First-principles data

- Mo in Im-3m, ordered alloy with Si on 1 of 16 Mo sites, neutral Mo15Si cell of symmetry Pm-3m, in tension along [100], other stresses relaxed: RPBE true stress at 1% tensile strain 3.06 GPa, true stress at 2.5% tensile strain 7.29 GPa, true stress at 5% tensile strain 13.5 GPa, true stress at 7.5% tensile strain 18.1 GPa, true stress at 10% tensile strain 21.5 GPa, true stress at 11.2% tensile strain 22.4 GPa